According to HSE06 hybrid DFT, monoclinic hafnium molybdate [No. 15] (-3% uniaxial strain along [100]) has a lowest optical phonon at the zone centre (negative if imaginary) of 74.66 cm⁻¹.
At the SevenNet-0 (machine-learned potential) level, monoclinic Ag₂HgGeS₃Te [No. 8] (+3% biaxial strain in the (001) plane, other dimensions held) shows a lowest optical phonon at the zone centre (negative if imaginary) of 23.07 cm⁻¹.
At the rVV10 level, monoclinic SeOF₂ (selenium oxydifluoride) [No. 11] (at 3 GPa) shows a lowest optical phonon at the zone centre (negative if imaginary) of 84.51 cm⁻¹.
At the r2SCAN meta-GGA level, tetragonal LiCo₂GaO₄ [No. 121] (remark: not the ground state) shows a lowest optical phonon at the zone centre (negative if imaginary) of 163.8 cm⁻¹.
At the DFT (PBEsol) level, In5GaAs2Sb4 [P3m1] shows a lowest optical phonon at the zone centre (negative if imaginary) of 23.15 cm⁻¹.
According to r2SCAN meta-GGA, In4AlN5 [Imm2] (-1.2% uniaxial strain along [010]) has a lowest optical phonon at the zone centre (negative if imaginary) of 77.45 cm⁻¹.
According to HSE06 hybrid DFT, Ca2BiIO6 [R3] has a lowest optical phonon at the zone centre (negative if imaginary) of 101.0 cm⁻¹.
According to PET-OMAD-S (machine-learned potential), orthorhombic NbMoSiGe [No. 25] has a lowest optical phonon at the zone centre (negative if imaginary) of 89.22 cm⁻¹.
According to DFT (PBEsol), tetragonal Lu₄Au₃Li [No. 123] has a lowest optical phonon at the zone centre (negative if imaginary) of 38.05 cm⁻¹.
According to rVV10, triclinic HfZrTiTeSe₅ [No. 1] (on the lattice of HfZrTiTeS5) has a lowest optical phonon at the zone centre (negative if imaginary) of 66.51 cm⁻¹.
At the DFT (PBEsol) level, rhombohedral Ba₃Lu₄O₉ [No. 146] (-2.4% biaxial strain in the (10-10) plane) shows a lowest optical phonon at the zone centre (negative if imaginary) of 41.07 cm⁻¹, a mean electronic relative permittivity of 4.461 and a long-wavelength refractive index (mean over directions) of 2.112.
At the GFN1-xTB (tight binding) level, Ga5P4Sb [Imm2] shows a lowest optical phonon at the zone centre (negative if imaginary) of 41.51 cm⁻¹.
At the DFT (PBEsol) level, LaCoO3 [Imma] shows a lowest optical phonon at the zone centre (negative if imaginary) of 66.77 cm⁻¹.
According to HSE12, trigonal MnNi₃Ga₂ [No. 164] (remark: doubtful) has a lowest optical phonon at the zone centre (negative if imaginary) of 100.5 cm⁻¹.
At the r2SCAN meta-GGA level, cubic Lu₃YO [No. 221] (at 0.5 GPa) shows a lowest optical phonon at the zone centre (negative if imaginary) of 110.8 cm⁻¹.
According to DFT (PBEsol), Y2AgP2O [C2/m] has a lowest optical phonon at the zone centre (negative if imaginary) of 83.33 cm⁻¹.
At the r2SCAN meta-GGA level, monoclinic La₃Tl₃S₃TeSe₂ [No. 8] (+1.8% shear strain between [100] and [010]) shows a lowest optical phonon at the zone centre (negative if imaginary) of 29.84 cm⁻¹, a mean electronic relative permittivity of 6.838 and a long-wavelength refractive index (mean over directions) of 2.615.
At the r2SCAN meta-GGA level, trigonal InGa₅Sb₆ [No. 156] shows a lowest optical phonon at the zone centre (negative if imaginary) of 27.60 cm⁻¹.
At the DFT (PBEsol) level, trigonal K₃Ta₂NbO₉ [No. 164] shows a lowest optical phonon at the zone centre (negative if imaginary) of -89.39 cm⁻¹, a mean electronic relative permittivity of 5.766, a long-wavelength refractive index (mean over directions) of 2.401 and a birefringence (extraordinary less ordinary index) of -0.001.
According to DFT (PBEsol), orthorhombic ZnLuNO [No. 51] has a lowest optical phonon at the zone centre (negative if imaginary) of -75.24 cm⁻¹.
At the HSE06 hybrid DFT level, tetragonal CrNi₄ [No. 87] shows a lowest optical phonon at the zone centre (negative if imaginary) of 185.6 cm⁻¹.
At the r2SCAN meta-GGA level, Si4C3Ge [I-42m] (at 7.5 GPa) shows a lowest optical phonon at the zone centre (negative if imaginary) of 224.7 cm⁻¹.
At the DFT (PBEsol) level, tetragonal Rb₂SrIn [No. 123] shows a lowest optical phonon at the zone centre (negative if imaginary) of 33.10 cm⁻¹.
According to SOGGA11, NbO [Pm-3m] has a lowest optical phonon at the zone centre (negative if imaginary) of 125.1 cm⁻¹.